Simulation summary

| crystal | space group | functional | result |
|---|---|---|---|
| Ba4AlSbO8 | Cmmm, orthorhombic | r2SCAN shifted to the HSE06 gap | refractive index at long wavelengths 1.94; electronic permittivity 3.75; refractive index at 589 nm 1.97; birefringence at long wavelengths 0.014; birefringence at 589 nm 0.016; Abbe number 39 |
| Rb2Sr2NpS6 | C2/m, monoclinic | r2SCAN+rVV10 shifted to the HSE06 gap | refractive index at long wavelengths 2.24; electronic permittivity 5.01; refractive index at 589 nm 2.83; birefringence at long wavelengths 0.123; birefringence at 589 nm 0.611; onset of direct absorption at 1 per μm 1.89 eV |
| C2H9FeNO7P2 | P-1, triclinic | r2SCAN+U+rVV10 shifted to the HSE06 gap | refractive index at long wavelengths 1.65; electronic permittivity 2.72; refractive index at 589 nm 1.66; birefringence at long wavelengths 0.028; birefringence at 589 nm 0.030; Abbe number 60 |
| ScMoF6 | Fm-3m, cubic | r2SCAN+U shifted to the HSE06 gap | refractive index at long wavelengths 1.52; electronic permittivity 2.30; refractive index at 589 nm 1.54; Abbe number 32; onset of direct absorption at 1 per μm 4.46 eV; calculated onset above band gap 0.45 eV |